First-principles data

When the reaction HCOOH* → COOH* + H* on Mo(110) precovered with 2.7 N(CH3)2 per nm² (1.12 nm² cell) is calculated with RPBE//rev-vdW-DF2 (remark: any barrier to entering the layer is left out), the transition-state energy relative to the gas-phase reactant is -0.22 eV. When the reaction CoH(PF3)4* → CoH(PF3)3* + PF3* on the Co/Si termination of CoSi(100) precovered by I at 3.8 per nm² (periodic surface cell of 1.56 square nanometres) is calculated with RPBE//rev-vdW-DF2 (remark: the search may have missed a lower arrangement of the layer), the transition-state energy relative to the gas-phase reactant is 3.04 eV. We ran rev-vdW-DF2 on the reaction Ni(CH2CHCH2)(Cp)* → Ni(cyclo[CCHCHCHCH])(CH2CHCH2)* + H* on Ni-terminated δ-Ni2Si(100) (axes b < a < c) precovered with 7.6 H per nm² (periodic surface cell of 1.05 square nanometres) (remark: this method missed its lab check on clean surfaces' barriers; the layer rearranges into a higher form than its reference, and a lower one may exist; DFT didn't follow the whole path) and found that its transition-state energy relative to the gas-phase reactant is -0.61 eV. We ran RPBE//rev-vdW-DF2 on the dissociation of adsorbed Ti(CH3)Cl3 into adsorbed Ti(CH2)Cl3 and H on the Si-terminated (111) surface of C54-phase TiSi2 with 8.8 preadsorbed Si atoms per nm² (periodic surface cell of 1.36 square nanometres) (remark: only an estimate, as no saddle converged) and found that its transition-state energy relative to the gas-phase reactant is 1.46 eV. We ran r²SCAN+rVV10//rev-vdW-DF2 on the reaction Ir(EtCp)(cod)* → Ir(cod)* + (EtCp)* on Ir(111) precovered with 3.7 CO per nm² (1.61 nm² cell, cod: 1,5-cyclooctadiene) (remark: the same calculation in rev-vdW-DF2 missed its lab check on clean surfaces' barriers; the barrier may be too high, as the path starts above the reactants' lowest state; any barrier to entering the layer is left out; DFT didn't follow the whole path) and found that its transition-state energy relative to the gas-phase reactant is -0.58 eV. When O2* dissociation to 2 O* on Rh(111) + 1.9 MeCp/nm² (periodic surface cell of 1.57 square nanometres) is calculated with optB88-vdW//rev-vdW-DF2 (remark: the same calculation in rev-vdW-DF2 missed its lab check on clean surfaces' barriers; any barrier to entering the layer is left out), the transition-state energy relative to the gas-phase reactant is -1.91 eV. When tmm ligand loss from adsorbed Ru(tmm)(CO)3, giving Ru(CO)3* + tmm* on Ru(10-15) precovered with 11.8 H per nm² (1.69 nm² cell, tmm: trimethylenemethane) is calculated with optB88-vdW//rev-vdW-DF2 (remark: the same calculation in rev-vdW-DF2 missed its lab check on clean surfaces' barriers), the transition-state energy relative to the gas-phase reactant is -2.29 eV. When SiH3CH3* → CH3* + SiH3* on Cl-precovered, Si-terminated NiSi2(111) (9.5 Cl/nm²) (periodic surface cell of 1.15 square nanometres) is calculated with r²SCAN+rVV10//rev-vdW-DF2 (remark: the same calculation in rev-vdW-DF2 missed its lab check on clean surfaces' barriers; the barrier may be too high, as the path starts above the reactants' lowest state; the surface itself rearranges; the layer rearranges into a higher form than its reference, and a lower one may exist), the transition-state energy relative to the gas-phase reactant is 3.12 eV and the E_TS(covered) − E_TS(clean), both relative to the gas phase is 1.82 eV. When the decomposition of surface-bound NbCl5 to surface-bound NbCl4 and Cl on Si-terminated NbSi2(10-12) bearing an Cl precoverage of 7.8 per nm² (periodic surface cell of 1.53 square nanometres) is calculated with r²SCAN+rVV10//rev-vdW-DF2 (remark: the same calculation in rev-vdW-DF2 missed its lab check on clean surfaces' barriers; the layer has a lower arrangement that the search missed; the saddle has no imaginary mode on a rigid slab; the surface itself rearranges; the layer rearranges into a higher form than its reference, and a lower one may exist), the transition-state energy relative to the gas-phase reactant is 2.03 eV. We ran rev-vdW-DF2 on the elementary step SiH2Cl2* → SiHCl2* + H* on the Si termination of Mo3Si(110) at 17.0 nm⁻² O precoverage (periodic surface cell of 1.35 square nanometres) (remark: this method missed its lab check on clean surfaces' barriers; the layer has a lower arrangement that the search missed; the barrier may be too high, as the path starts above the reactants' lowest state; the surface itself rearranges; counts from the reactant's rearranged layer; the top may be too high, as its layer is in a higher form than the reactant's; the search may have missed a lower arrangement of the layer; may include a further rebuilding of the surface) and found that its transition-state energy relative to the gas-phase reactant is 5.81 eV. We ran RPBE//rev-vdW-DF2 on the reaction Al(Me-amd)(C2H5)2* → Al(Me-amd)(C2H5)* + C2H5* on Al-terminated NiAl(100) (Me-amd: N,N'-dimethylacetamidinate) and found that its transition-state energy relative to the gas-phase reactant is -0.54 eV. We ran RPBE//rev-vdW-DF2 on Si2H6(ads) → SiH3SiH2(ads) + H(ads) on Si-terminated tetragonal WSi2(112), CO-precovered at 9.6 nm⁻² (periodic surface cell of 1.24 square nanometres) (remark: the layer has a lower arrangement that the search missed; the surface itself rearranges; counts from the reactant's rearranged layer; the search may have missed a lower arrangement of the layer; may include a further rebuilding of the surface; the layer is metastable; the top lies below the separated reactants or products) and found that its transition-state energy relative to the gas-phase reactant is 1.80 eV and its E_TS(covered) − E_TS(clean), both relative to the gas phase is 1.19 eV.